Computed values

the ligand-exchange pathway from InH(CH₃)₂ + SiH₄ to InH₂(CH₃) + SiH₃CH₃ in the gas phase was studied in ωB97X-D3(BJ), where its ΔS_r(T = 298 K, P = 1 bar) equals 8.2 J/(mol K) and its zero-point energy correction to the reaction enthalpy equals 0.8 kJ/mol.
Within RPBE on r²SCAN geometries, Si substituted at the W position in non-crystalline WSi₂ (arithmetic mean over sites) (remark: not checked against measurements; a learned potential made the glass; some hops differ from the host atom's; only 2 sites gave a value; sites were chosen for an easy hop of the host's atom) is found to have a defect-pair binding energy with a neighbouring V_W (positive: attractive, negative: repulsive) of 0.15 eV and an activation energy offset from tungsten self-diffusion by vacancy hopping (migration energy difference minus vacancy binding energy) of -1.06 eV.
An O atom (bonded to 3 Ga; 2.86 Å from the defect) at an O vacancy holding two H (charge 0; as two H on metals; the missing O was bonded to 3 Ga; nearest metals Ga at 1.8 Å, Ga at 1.9 Å, Ga at 2.0 Å, Ga at 2.8 Å and Ga at 3.2 Å) in a-Ga₂O₃ was studied in r2SCAN meta-GGA (remark: not checked against measurements; a learned potential made the glass; with the core hole its sign may differ), where its O 1s XPS binding energy shift (initial-state approximation) referenced to the mean of all O sites in the defect-free film equals 0.05 eV and its O 1s binding energy shift in the initial-state approximation, relative to the same atom without the defect equals -0.04 eV.
One impact of a neutral 25 eV Kr atom on GaN(0001) at an Cl coverage of 3/4 relative to the outermost Ga atoms (normal incidence, impact parameters 1.42 Å to Cl (1.8 Å above the surface) and 0.16 Å to Ga (0.1 Å below), slab at 0 K, depth measured from the topmost host atom, positive inward) was studied in r²SCAN molecular dynamics (remark: one trajectory, not a mean), where its E_k(projectile) at t = 1.3 fs equals 25.03 eV, its E_k(projectile) at t = 9.8 fs equals 24.97 eV, its E_k(projectile) at t = 18.4 fs equals 24.18 eV, its E_k(projectile) at t = 27.1 fs equals 21.06 eV, its E_k(projectile) at t = 38.2 fs equals 14.85 eV and its E_k(projectile) at t = 51.4 fs equals 11.27 eV.